We ran binary-encounter-Bethe (BEB) theory on G0W0 levels//ωB97X-D3(BJ) on gaseous B(SH)3 (name: tris(sulfanyl)borane) (remark: this method missed its lab check) and found that its σ_max (total electron-impact ionization) is 14.4 Å². When gaseous GeCpCl3 (name: trichloro(cyclopentadienyl)germane) is calculated with binary-encounter-Bethe (BEB) theory on G0W0 levels//ωB97X-D3(BJ) (remark: this method missed its lab check), the σ_max (total electron-impact ionization) is 24.8 Å². We ran binary-encounter-Bethe (BEB) theory on Hartree-Fock orbitals with an ωB97M-V threshold on gaseous ZnMe(NEtMe) (name: (ethylmethylamido)(methyl)zinc) (remark: this method missed its lab check) and found that its σ_max (total electron-impact ionization) is 16.4 Å². When gaseous Cr(CO)5(PH3) (name: pentacarbonyl(phosphine)chromium) is calculated with binary-encounter-Bethe (BEB) theory on Hartree-Fock orbitals with an ωB97M-V threshold (remark: not checked against measurements; its ionization threshold is unsure), the σ_max (total electron-impact ionization) is 20.5 Å² and the electron energy E_max at peak ionization cross section is 92 eV. We ran binary-encounter-Bethe (BEB) theory on Hartree-Fock orbitals with an ωB97M-V threshold on gaseous GeH2(tBu) (name: (tert-butyl)dihydridogermanium) (remark: this method missed its lab check) and found that its σ_max (total electron-impact ionization) is 15.0 Å². When gaseous Sn(NHMe)(NEtMe) (name: (ethylmethylamido)(methylamido)tin) is calculated with binary-encounter-Bethe (BEB) theory on G0W0 levels//ωB97X-D3(BJ) (remark: this method missed its lab check), the σ_max (total electron-impact ionization) is 22.1 Å². When gaseous InFBr (name: bromofluoroindium) is calculated with binary-encounter-Bethe (BEB) theory on G0W0 levels//ωB97X-D3(BJ) (remark: this method missed its lab check), the σ_max (total electron-impact ionization) is 9.43 Å². We ran binary-encounter-Bethe (BEB) theory on G0W0 levels//ωB97X-D3(BJ) on gaseous Hf(NMe2)3 (name: tris(dimethylamido)hafnium) (remark: not checked against measurements) and found that its σ_max (total electron-impact ionization) is 32.3 Å² and its electron energy E_max at peak ionization cross section is 70 eV.